First-principles data

## rhombohedral Mg₃WO₆ in R-3, (21-34) surface
DFT (r2SCAN) results
surface energy per unit area: 1.28 J m-2

## tetragonal Pd₈Se in I4/mmm, (211) surface
DFT (r2SCAN) results
surface energy per unit area: 1.13 J m-2

## tetragonal LaAl₁₂ in I4/mmm, (111) surface
DFT (r2SCAN) results
surface energy per unit area: 0.94 J m-2

## tetragonal Sm₅Ir₃ in P4/ncc, (221) surface
DFT (r2SCAN) results
surface energy per unit area: 1.09 J m-2

## cubic HfOsSb in F-43m, (110) surface
DFT (r2SCAN) results
surface energy per unit area: 1.59 J m-2

## UCo4B in P6/mmm, (10-11) surface
DFT (r2SCAN) results
surface energy per unit area: 2.38 J m-2

## trigonal Pb₂GeTeSe₂ in P3m1, (10-13) surface
r2SCAN+rVV10 results
surface energy per unit area: 0.39 J m-2

## hexagonal Gd₂Sn in P6₃/mmc, (11-24) surface
DFT (r2SCAN) results
surface energy per unit area: 1.02 J m-2

## orthorhombic CaNiGe₂ in Cmcm, (110) surface, no spin
DFT (r2SCAN) results
surface energy per unit area: 0.94 J m-2

## Lu12Y11AgO24(O2)12 in Cm, (110) surface
DFT (r2SCAN) results
surface energy per unit area: 1.09 J m-2

## monoclinic AgHg₁₂Cd₁₁O₂₄ in C2/m, (11-2) surface
DFT (r2SCAN) results
surface energy per unit area: 0.76 J m-2

## orthorhombic Sc₂Ni₃Ge₅ in Cmc2₁, (041) surface, no spin
DFT (r2SCAN) results
surface energy per unit area: 1.08 J m-2